Calculated properties

Nb2AlC MAX phase, Ga_Al, 12.5% Ga doping | DFT-PBE | DOS within ~0.4 eV of E_F: 0.372 states/eV per atom